AuIrF6 (P-1) by r2SCAN+rVV10 → Vzz(Au) -18.4 ×10²¹ V/m², ηQ(Au) 0.38, magnitude of the Au quadrupole coupling constant 244 MHz, highest ν_NQR(Au) 125 MHz, Vzz(Ir) -27.9 ×10²¹ V/m², ηQ(Ir) 0.77
FeAu (P4/mmm, #123) by DFT-r2SCAN → Vzz(Au) -3.06 ×10²¹ V/m², ηQ(Au) 0.00, magnitude of the Au quadrupole coupling constant 40.5 MHz, highest ν_NQR(Au) 20.2 MHz
Y₂Ni₄IrAs₃ (P4̄m2, #115), Mössbauer hyperfine parameters of 193Ir by DFT-r2SCAN → Ir Mössbauer ΔEQ -1.63 mm/s, Vzz(Ir) -10.6 ×10²¹ V/m², ηQ(Ir) 0.00
ScMn₂ (Cmcm, #63) by r2SCAN with spin–orbit coupling → MAE/V 0.27 MJ/m³, magnetocrystalline anisotropy energy 0.042 meV per magnetic atom
MnPtGa (P6̄m2, #187) by DFT-r2SCAN → Vzz(Mn) -0.05 ×10²¹ V/m², ηQ(Mn) 0.00, magnitude of the Mn quadrupole coupling constant 0.402 MHz, highest ν_NQR(Mn) 0.121 MHz, Vzz(Pt) 8.20 ×10²¹ V/m², ηQ(Pt) 0.00
Ag₃Au₃Al₂ (P6̄2m, #189) by DFT-r2SCAN → Vzz(Au) -10.8 ×10²¹ V/m², ηQ(Au) 0.72, magnitude of the Au quadrupole coupling constant 143 MHz, highest ν_NQR(Au) 77.5 MHz
Hf3Cu4Ge2 (P-62m), neutral Ge vacancy, Ge-rich by DFT-r2SCAN (remark: ends as Cu on Ge's site, 4.2 Å from a vacancy of Cu) → total magnetic moment change ΔM 0.0 Bohr magnetons
ZnMnIrO6 (P-31c) by r2SCAN+U → Vzz(Ir) 6.40 ×10²¹ V/m², ηQ(Ir) 0.52, magnitude of the Ir quadrupole coupling constant 126 MHz, highest ν_NQR(Ir) 65.9 MHz
Zr₅Fe₄Rh (P4/mmm, #123) by r2SCAN with spin–orbit coupling → MAE/V 0.020 MJ/m³, magnetocrystalline anisotropy energy 0.0052 meV per magnetic atom
LaAu3Sc4O12 (Im-3), holes by HSE06 with spin–orbit coupling → max. power factor/τ (T = 300 K) 25 ×10¹⁰ W/(m K² s), max. power factor/τ (T = 600 K) 26 ×10¹⁰ W/(m K² s), max. power factor/τ (T = 900 K) 25 ×10¹⁰ W/(m K² s)
rock-salt SrO (Fm3̄m, #225), Gd-for-Sr substitution, under the most favorable growth conditions for the defect by r2SCAN with HSE06 band edges (remark: further charges may be stable) → ΔHf (EF = E_VBM + Eg/2) -1.60 eV
Sc₂MgCo₂ (Immm, #71) by r2SCAN with spin–orbit coupling → MAE/V 0.10 MJ/m³, magnetocrystalline anisotropy energy 0.027 meV per magnetic atom